DFT results

Task: estimate the a learned potential, on a structure that the potential relaxed and DFT didn't result for monoclinic AgCd₁₅Zn₁₆Te₃₁F (No. 8).
Answer: mean atomic volume of the structure optimised with a machine-learned potential and not with DFT 30.78 Å^3/atom, E_f (MLIP energy and geometry, not DFT-relaxed) -0.560 eV/atom and energy relative to competing phases from a machine-learning potential, on a geometry optimized with the potential but not with DFT 36 meV per atom

Q: What does r2SCAN meta-GGA give for tetragonal La₂ZnO₄ (No. 139)?
A: The density is 6.60 g/cm³, the decomposition energy (negative if stable) is 69 meV per atom and the atomization energy per atom is 5.99 eV/atom.

Task: estimate the r2SCAN+rVV10 result for monoclinic ordered Hf₁.₅Zr₁.₅O₅Se (No. 14).
Answer: modulus of elasticity in shear 92 GPa and modulus of elasticity 233 GPa

Task: estimate the r2SCAN+rVV10 result for RbY7Te20 (Cm).
Answer: density 6.14 g/cm³, decomposition energy (negative if stable) 18 meV per atom, atomization energy per atom 4.05 eV/atom and DOS at E_F 0.13 per eV per atom